Computed values

## PbSnSTe in P1, Se substituting for Te (next to 2 Pb and 4 Sn), 1 in 8
DFT (PBEsol) results
substitution energy: -0.33 eV

## Mn-Pd-In compound MnPd6In in P4/mmm, Pb_In defect, 1 in 4
SevenNet-l3i5 (machine-learned potential) results
substitution energy: 0.82 eV